formula  system  method  remark  result
HfO2 over a SiO2 interfacial layer on Si(110)  Si dangling bond (backed by three Si, a centre of the Pb family) near the interface, 0.6 Å into the Si from interface 4, the lower (110) face of Si against SiO2, total charge 0, reaction: Si• + H2 → Si-H + H  r2SCAN meta-GGA  one path at one site in one model; the released atom ends up bonded, not free; only H's modes are counted; the same calculation in HSE06 missed its lab check  zero-point correction to the forward barrier (with hydrogen) -0.102 eV; zero-point correction to the forward barrier (with deuterium) -0.072 eV; zero-point correction to the reverse barrier (with hydrogen) -0.148 eV; zero-point correction to the reverse barrier (with deuterium) -0.105 eV; zero-point correction to the reaction energy (with hydrogen) 0.047 eV; zero-point correction to the reaction energy (with deuterium) 0.033 eV
near-interfacial V_O in Si0.75Ge0.25(001)/SiO2/HfO2 (Si0.75Ge0.25 pseudomorphic to Si)  1.2 Å into the amorphous SiO2 from interface 1, the upper (001) face of Si0.75Ge0.25 against SiO2, total charge 0, reaction: Si-Si + HF → Si-F + H-Si  r2SCAN meta-GGA  one path at one site in one model; may include a change elsewhere in the stack; only H's modes are counted, with one too many at the saddle; not checked against measurements  zero-point correction to the forward barrier (with hydrogen) -0.126 eV; zero-point correction to the forward barrier (with deuterium) -0.089 eV; zero-point correction to the reverse barrier (with hydrogen) -0.056 eV; zero-point correction to the reverse barrier (with deuterium) -0.040 eV; zero-point correction to the reaction energy (with hydrogen) -0.069 eV; zero-point correction to the reaction energy (with deuterium) -0.049 eV
SiO2 layer on Si0.5Ge0.5(001) strained to match silicon in-plane  Si dangling bond (backed by two Si and one Ge, a centre of the Pb family) near the interface, 0.9 Å into the Si0.5Ge0.5 from interface 1, total charge 0, reaction: Si-H → bare Si + H in a nearby bond  r2SCAN meta-GGA  one path at one site in one model; more than one step, with one saddle converged; the products have a lower arrangement; only H's modes are counted; the same calculation in HSE06 missed its lab check  zero-point correction to the forward barrier (with hydrogen) -0.062 eV; zero-point correction to the forward barrier (with deuterium) -0.044 eV; zero-point correction to the reverse barrier (with hydrogen) -0.070 eV; zero-point correction to the reverse barrier (with deuterium) -0.049 eV; zero-point correction to the reaction energy (with hydrogen) 0.008 eV; zero-point correction to the reaction energy (with deuterium) 0.005 eV
the reaction Ru(CH2CHCHCH2)(PhEt)* → Ru(PhEt)* + CH2CHCHCH2* on Ru(0001) precovered with 7.5 H per nm²  1.59 nm² cell, PhEt: ethylbenzene  rev-vdW-DF2  the barrier may be far too high, as the path may not begin at the reactant's lowest pose; DFT didn't follow the whole path  zero-point correction to the forward barrier -0.05 eV